Simulation summary

| compound | symmetry | system | theory | remark | result |
|---|---|---|---|---|---|
| AuCoO2 | P63/mmc | -2.25% uniaxial strain along [0001] | PBEsol | doubtful: the gap is so narrow that the bands may be crossed or inverted | theoretical smallest direct gap 0.693 eV |
| FeSi2 | P4/mmm | - | WC | - | density of states within about 0.2 eV of the Fermi level 0.403 states/eV per atom; mean Fermi velocity 2.334 10⁵ m/s |
| CoIn2 | Fm-3m, No. 225 | on the lattice of PdIn2 | AM05 | - | net moment 0.00 μB/atom |
| K2CuAuCl6 | I4/mmm, No. 139 | - | r2SCAN0 | doubtful: the step to a band edge, which was taken from another method's bands, may not hold here | theoretical smallest direct gap 1.706 eV |
| Cr5Ga2C3 | R-3m, No. 166 | - | PBEsol | - | energy of formation -0.16 eV/atom |
| ordered Cd0.75Hg0.25Se | Pm-3m, No. 221 | - | PBEsol | - | density of states within about 0.2 eV of the Fermi level 0.238 states/eV per atom |
| Ca2TeF2 | P-3m1 | -1% biaxial strain in the (11-20) plane | HSE06 | - | theoretical band gap 2.44 eV |
| RuNi4Si5 | Cmmm, No. 65 | - | MVS | - | density of states within about 0.2 eV of the Fermi level 0.305 states/eV per atom |
| Zr3Ir2PdGaAl2 | Amm2, No. 38 | on the lattice of Ti3Ir2PdGaAl2 | r²SCAN | - | mean distance to the nearest neighbour 2.597 Å; mean distance from the Zr site to its 13 nearest neighbours 2.852 Å |
| CuAlTe2 | Pm, No. 6 | - | r2SCAN+D3(BJ) | doubtful | mean electron mass 0.48 m_e |
| CdZn3S2Se2 | Cmm2, No. 35 | - | r²SCAN | - | energy of formation -0.87 eV/atom |
| CdSb2S4 | R-3m, No. 166 | - | rSCAN | doubtful: it includes the strain energy of another functional's geometry | energy of formation -0.37 eV/atom |
| SrPtP6 | C2/m | - | vdW-DF | - | energy of formation -0.50 eV/atom |
| LiZrPdAl | P-43m, No. 215 | - | r2SCAN+rVV10 | - | density of states within about 0.4 eV of the Fermi level 0.275 states/eV per atom |
| Cs2NaTbCl6 | Fm-3m | - | PBEsol+U+D3(BJ) | - | bulk modulus 25 GPa |
| InAl2B2As5 | R3m, No. 160 | - | PET-OMat-S (machine-learned potential) | - | volume 20.7 Å³/atom |